Calculated properties

formula & symmetry & case & functional & result \\
\hline
CrLaP$_{2}$O$_{8}$ & No. 147 & neutral hydrogen interstitial defect (H$_\text{i}$), 36-atom cell & hybrid DFT (HSE06) & maximum change in position of a host atom 0.614 Å \\
CuMoTiHf & No. 99 & - & optB88-vdW & electronic density of states near the Fermi level (within about 0.4 eV) 0.905 states/eV per atom \\
Ti$_{4}$Ge$_{2}$AlPb & No. 10 & - & HSE12 & electronic density of states near the Fermi level (within about 0.4 eV) 0.373 states/eV per atom \\
Au$_{3}$AgLaLi$_{3}$ & No. 8 & - & PET-MAD-S 1.6 (machine-learned potential) & mixing energy relative to Li$_{3}$LaAg$_{4}$ and Li$_{3}$LaAu$_{4}$ in the R$\bar{3}$m structure -23.61 meV atom⁻¹ \\